Simulation summary

Q: What does rev-vdW-DF2 give for the transition state for diffusion of F into the Ni/Si-terminated NiSi(010) surface (axes b < a < c, 1.7 F atoms/nm², between its most stable site on the surface and that up to 2.15 Å deep) (remark: rough, as the saddle is mainly a motion of other atoms; the saddle leads to a state with a displaced host atom)?
A: The frequency ν of the softer of the two F vibrations perpendicular to the diffusion path, host held fixed is 182 cm-1 and the ν⊥(F) (higher of two modes perpendicular to the path, fixed host) is 352 cm-1.

Task: estimate the transition-state theory on PBEsol with r2SCAN+rVV10's prefactor result for a single W adatom at a B step (with a triangular microfacet) of Ir(111) (remark: the same calculation in r2SCAN+rVV10 missed its lab check on barriers; the adatom is metastable, as it's lower once it enters or rearranges the surface).
Answer: adatom jump rate per path on the terrace at 25 °C 20 s⁻¹, adatom jump rate per path on the terrace at 100 °C 3500 s⁻¹, adatom jump rate per path on the terrace at 250 °C 1.3e+06 s⁻¹ and adatom jump rate per path on the terrace at 400 °C 3.3e+07 s⁻¹

Q: What does r²SCAN give for AlSb (F-43m) with 6.25% of the Al atoms replaced by C (1.1×10²¹ cm⁻³) (ordered neutral dopants, r2SCAN+rVV10 lattice parameters of the pristine host, spin-orbit coupling neglected) (remark: not checked against measurements)?
A: The magnetic moment per impurity atom is 0.43 μB, the site-projected magnetic moment of C is 0.05 μB and the contribution of C's neighbours to the magnetic moment is 0.13 μB.

Q: What does HSE06 on r2SCAN geometries give for an O atom (bonded to 3 Ga; to 1 In and 3 Ga without the defect; 2.74 Å from the defect) at an O vacancy (charge +2; the missing O was bonded to 3 Ga; nearest metals Ga at 2.1 Å, Ga at 2.4 Å, Ga at 3.0 Å, Ga at 3.1 Å and Ga at 3.6 Å) in amorphous In-Ga oxide (In:Ga = 1:5) (remark: such values missed their lab check; a learned potential made the glass; includes a lasting rearrangement of the glass)?
A: The NQCC C_Q for ¹⁷O is 5.58 MHz.

Task: estimate the PBEsol ΔSCF on r2SCAN+rVV10 geometries result for an N atom (in C6H18N3Ti; bonded to 2 C and Ti, and to In of the surface; one of 2 alike) of the adsorbed product of the step O-H* + Ti(NMe2)4 → O-Ti(NMe2)3* + HNMe2 on hydroxylated bixbyite In2O3(111), with 3.4 bridging OH per nm² (coverage 0.56 per nm²) (remark: not checked against measurements; the product may have lower forms).
Answer: N 1s core-level shift (CLS) referenced to N bonded to 2 C and Ti in a free Ti(NMe2)4 molecule -0.47 eV

Q: What does GGA-PBEsol give for rutile TiO2 with 2 Sc for Ti and 1 O vacancy in 24 formula units (lowest arrangement found, stress-free, space group P1, the ideal rutile cell's axes a ≤ b) (remark: not checked against measurements)?
A: The lattice parameter a is 4.610 Å, the lattice constant b is 4.611 Å, the c is 2.973 Å, the cell volume divided by the number of formula units is 31.59 Å^3 and the largest cell-angle deviation Δθ_max from 90° is 1.2 deg.

Task: estimate the HSE result for (Y, V)-codoped t-HfO2 (P42/nmc) with dopants on 9.38% and 9.38% of cation sites, respectively (zero stress, one Hf26Y3V3O64 special quasirandom structure (SQS)) (remark: not checked against measurements; the tetragonal cell is distorted, and is tetragonal only on average; the cell is held, and may deform if free).
Answer: mean high-frequency relative permittivity 4.49

Task: estimate the GGA-PBEsol result for (Zn, W) co-doped monoclinic ZrO2 (P21/c) with 6.25% Zn and 6.25% W on the cation sites (zero stress, one Zr28Zn2W2O64 special quasirandom structure (SQS)) (remark: not checked against measurements).
Answer: pseudocubic short-axis length 5.111 Å, pseudocubic lattice parameter bpc, with apc ≤ bpc ≤ cpc 5.190 Å and longest edge of the pseudocubic cell 5.279 Å

Q: What does ωB97X-D3(BJ) give for the gas-phase protolysis SiH3N(CH3)2 + (CH3)3CNH2 → SiH2(N(CH3)2)(NHC(CH3)3) + H2?
A: The 298 K reaction entropy at 1 bar is -57.8 J/(mol K) and the change in zero-point energy on reaction is -18.1 kJ/mol.

Q: What does DD-PBE0 on HSE06 geometries give for Zn on Si's site next to interstitial Cr in diamond cubic Si (space group Fd-3m) (charge -1, spin 5/2, about C3v symmetry, nucleus: Si with 4 Si at 2.36 to 2.41 Å and 1 Cr at 2.77 Å, 2.77 Å from the atom with the most spin, mean of 3 alike)?
A: The Voronoi atomic spin population ρ is 0.061 electrons.

Q: What does r²SCAN give for interstitial Be in amorphous Ta50C25N25 (geometry-optimized from the largest cavities, site average) (remark: a learned potential made the glass)?
A: The magnetic moment of Be at the saddle point of the lowest-barrier hop is 0 μB and the shortest interatomic distance to Be at the saddle point of the minimum-barrier jump is 1.61 Å.

Task: estimate the transition-state theory on rev-vdW-DF2 with r2SCAN+rVV10's prefactor result for a lone W ad-atom directly on AlN(10-10), with no layer in between (remark: the same calculation in r2SCAN+rVV10 missed its lab check on barriers; assumes that the spin changes freely along the path).
Answer: Γ_hop per path in the second easiest direction at 25 °C 1.3e-29 s⁻¹, Γ_hop per path in the second easiest direction at 100 °C 4e-21 s⁻¹, Γ_hop per path in the second easiest direction at 250 °C 1.9e-11 s⁻¹ and Γ_hop per path in the second easiest direction at 400 °C 4.4e-06 s⁻¹

Q: What does HSE give for zinc on the aluminum site near the interface of a-Al2O3 on a-InGa3Zn2O8 (distance to interface 1 = 0.2 Å, in a-InGa3Zn2O8, O coordination number 5) (remark: one site in one model; shallow levels aren't counted)?
A: The thermodynamically stable charge state with EF at the valence band maximum of amorphous InGa3Zn2O8 is 1 e and the most stable charge state when EF lies at the CBM of a-InGa3Zn2O8 is -1 e.

Q: What does r2SCAN with HSE06 band edges give for an Au substitutional on Al in cubic ordered Ga0.875Al0.125As (space group F-43m) (atomically ordered alloy) (remark: spin-orbit coupling matters here, and is left out; less sure for a partly filled d or f shell)?
A: The E(-/2-) - E_VBM is 0.94 eV and the E_CBM - E(-/2-) is 0.54 eV.

Q: What does PBEsol ΔSCF on HSE06 geometries give for a Zn atom (bonded to 3 O at 1.89 to 2.01 Å and 1 N at 1.96 Å; bonded to the added N; 1.4 Å into the amorphous In3GaZn2O8 from the interface) at an O vacancy with added NH (charge 0; 0.1 Å into the amorphous In3GaZn2O8 from the interface) in a stack of a-HfO2/a-In3GaZn2O8 stack (remark: atoms' shifts narrowly missed their lab check; one small model of the interface; a lower structure may be missing)?
A: The Zn 2p BE shift vs. the same atom without the defect is -0.18 eV, the Zn 2p binding-energy shift excluding final-state screening, vs. the same atom with no defect is 0.00 eV and the final-state relaxation contribution to the Zn 2p BE shift vs. the same atom with no defect is -0.18 eV.

Task: estimate the harmonic transition-state theory on r2SCAN+rVV10//rev-vdW-DF2 result for the splitting of surface-bound TaCl5 into adsorbed TaCl4 and one chlorine adatom on the aluminum-terminated (110) face of Al3Ta precovered with 4.3 iodine atoms per square nanometer (1.4 nm² surface supercell) (remark: the same calculation in rev-vdW-DF2 missed its lab check on clean surfaces' barriers; the layer rearranges into a higher form than its reference, and a lower one may exist; an adsorbed state may be short-lived).
Answer: log10 of the reverse rate constant in s⁻¹ at 300 °C, per site at unit coverages 5.2

Task: estimate the CCSD(T)//ωB97X-D3(BJ) result for the gas-phase ion-pair formation e⁻ + Ru(CO)(PMe3) → Ru(CO)⁻ + PMe3⁺ + e⁻ (remark: not checked against measurements; some of this molecule's thresholds have a large triples correction; a ground state's spin is unsure; spin-contaminated).
Answer: 0 K thermochemical limit for the reaction 8.58 eV

Q: What does r²SCAN give for an O vacancy with 2 N in place of 2 O beside it near the interface of Al2O3 on GaN(0001) (0.8 Å inside the a-Al2O3 layer, measured from interface 1 with the Ga-face (0001) of GaN) (remark: one site in one model; shallow levels aren't counted; involves a charge at which two N have bonded as N2 or its anion; the defect moves or rebonds away from this site; includes a wider rearrangement of the stack)?
A: The stable charge state at the VBM of GaN is 4 e and the stable charge state for the Fermi level at the GaN conduction band minimum is 0.00 e.

Task: estimate the PBE0-D3(BJ)/SMD//B3LYP-D4 result for Si–Si bond oxidation in Si(SiH3)(OH)2-SiH3 (Si cluster model) by aqueous HO2⁻ (multi-step oxidation in 1 M etchant, no added explicit water molecules) (remark: this method missed its lab check; with so few waters the barrier may be far off).
Answer: effective activation Gibbs energy at 25 °C (maximum rise above the lowest preceding minimum, reactants included) 34.2 kJ/mol and common logarithm of the transition-state theory (TST) rate per bond per second in 1 molar etchant at 25 °C 6.8

Task: estimate the r2SCAN on HSE06 geometries result for a Tc substitutional on Si in 4H-SiC (space group P63mc) (4H polytype, charge +1, spin 1, on the quasi-cubic site of Si, about C3v symmetry, nucleus: Tc with 4 C at 1.97 to 1.99 Å, part of the defect and with the most spin).
Answer: Voronoi atomic spin population ρ 1.496 electrons

Task: estimate the r2SCAN+rVV10 result for polar orthorhombic (Pca21) Hf0.5Zr0.5O2 with La on 12.5% of the cation sites, Ti on 6.25% of the cation sites and compensating vacancies on 3.12% of the O sites (stress-free, one quasi-random Hf13Zr13La4Ti2O62 cell).
Answer: Born effective charge Z* of La (average) 4.31 e, Born effective charge Z* of Hf (average) 5.25 e, Born effective charge Z* of Zr (average) 5.29 e, Born effective charge Z* of Ti (average) 4.69 e and Born effective charge Z* of O (average) -2.64 e

Task: estimate the GGA-PBEsol result for the band of the bend of OH bonded to Ga and In (the highest in wavenumber of 4 such; one mode per cell) at the reacting site before the step O-SiH2(NEt2)* + H2O → O-SiH2(OH)* + HNEt2 (earlier: SiH2(NEt2)2 binds at O-H and loses NEt2 as HNEt2) on InGaZnO4 (amorphous, surface OH: 6.9 nm⁻²) (1.2 nm² supercell) (remark: not checked against measurements; one small patch, and a learned potential made the glass; rough, from few k-points).
Answer: infrared intensity per cell, sum of the two in-plane polarizations 37 km/mol

Q: What does CCSD(T)//ωB97X-D3(BJ) give for the dissociation of an isolated CF3CHFCF3 molecule into CF3CHCF3 and F⁻ upon capture of a free electron (parent molecule: 1,1,1,2,3,3,3-heptafluoropropane) (remark: not checked against measurements)?
A: The 0 K thermochemical limit for the reaction is 1.31 eV.

Task: estimate the HISS result for a-In-Ga-O (In:Ga = 3:1) containing an O_i defect (EF − E_CBM = 0, Δμ = 0 with respect to ½O2) (remark: a learned potential made the glass; not checked against measurements, and a related check on crystals missed).
Answer: standard deviation of the defect formation energy across sites (q = 0) 0.16 eV

Task: estimate the HSE result for Al on Hf's site next to Ti on Hf's site in HfZrO4 (space group Pc) (polar orthorhombic phase, Hf and Zr in alternate (001) planes, charge 0, spin 1/2, about C1 symmetry, nucleus: Zr with 7 O at 2.05 to 2.34 Å, 3.57 Å from the atom with the most spin) (remark: a lower, rearranged state exists; the isotropic part is numerically unsure by about 3 MHz; the isotropic part lacks core polarization).
Answer: isotropic hyperfine parameter a for zirconium-91 2.40 MHz

Task: estimate the RPBE on r2SCAN geometries result for vacancy-mediated migration of Ni in tetragonal Al3Ru2 (space group I4/mmm) (Ru-site substitutional–vacancy pair, vacancy also on the Ru site) (remark: not checked against measurements; an upper bound; activation energies built on it missed their lab check).
Answer: Em in the (001) plane 3.04 eV, Em (3D), upper bound 5.68 eV and energy of the highest solute–vacancy exchange transition state above the lowest-energy solute–vacancy pair 2.39 eV

Q: What does harmonic transition-state theory on RPBE//rev-vdW-DF2 give for the reaction Al(hfac)* → Al* + hfac* on Al-terminated θ-CuAl2(001) precovered with 8.2 F per nm² (1.83 nm² cell, hfac: hexafluoroacetylacetonate) (remark: the surface itself rearranges; the layer rearranges into a lower form than its reference; an adsorbed state may be short-lived; the barrier may be too high, as the path starts above the reactants' lowest state; the layer rearranges into a higher form than its reference, and a lower one may exist; may include a further rebuilding of the surface)?
A: The log10 of the reverse rate constant in s⁻¹ at 300 °C, per site at unit coverages is 0.2.

Task: estimate the HSE result for Ca on Ga's site next to interstitial H in wurtzite GaN (space group P63mc) (charge +1, spin 1/2, about C1 symmetry, nucleus: Ga with 4 N at 1.91 to 1.98 Å, 1.98 Å from the atom with the most spin) (remark: the isotropic part lacks core polarization).
Answer: isotropic hf interaction constant a of ⁶⁹Ga -85.9 MHz and dipolar hyperfine coupling T(⁶⁹Ga) (A∥ = A_iso + 2T) 2.03 MHz

Q: What does collision-limit rate theory on ωB97M-V//ωB97X-D3(BJ) give for the gas-phase insertion ScCp2Cl + SiF2 → Sc(SiClF2)Cp2 (remark: this method missed its lab check on rates; no saddle was found, and the real rate may be far lower; may be far slower at low pressure; the bond is only partly broken in the product)?
A: The upper bound on log10(reaction probability per collision) at 400 °C (high-pressure limit) is -0.1.

Q: What does GGA-PBEsol give for an individual Cu adatom on Au(111) at +3% (tensile) in-plane biaxial strain (remark: not checked against measurements)?
A: The lowest-barrier direction's hop activation energy is 0.122 eV and the Ea for exchange with a surface atom is 0.589 eV.

Task: estimate the RPBE on rescaled rev-vdW-DF2 geometries result for Si/Ti-terminated Ti5Si3(0001) with one Ti atom 1.1 Å below the surface replaced by Sb (Sb does not stay on-site when relaxed) (remark: the same calculation in rev-vdW-DF2 missed its lab check on pure metals; not fully relaxed; metastable, as a structure with a displaced host atom lies over 1 eV lower).
Answer: ΔE for host + SbH3(g) → host with Sb in place of one Ti + 3/2 H2(g) + Ti(s) 0.57 eV and segregation energy E_seg with respect to the same type of site at a depth of 3.8 Å (negative if this site is favoured) -1.59 eV

Q: What does r²SCAN give for a Ga atom (bonded to 5 O; to 4 O without the defect; 2.55 Å from the defect) at interstitial H (charge -1; as a hydroxyl; nearest metals Ga at 2.3 Å, Ga at 2.5 Å, Ga at 2.6 Å, Zn at 2.6 Å and In at 2.6 Å) in amorphous 2:1:2 indium-gallium-zinc oxide (remark: not checked against measurements; a learned potential made the glass; metals trap two of the electrons, and in HSE06 such forms are almost never as stable as charge +1; includes a lasting rearrangement of the glass; without the cell's charged background, about 0.2 eV higher per unit of positive charge; with the core hole its sign may differ)?
A: The ΔEB(Ga 1s, initial state) with respect to the pristine-film Ga average is 0.28 eV and the initial-state chemical shift of the Ga 1s XPS binding energy from the same atom's defect-free value is -0.18 eV.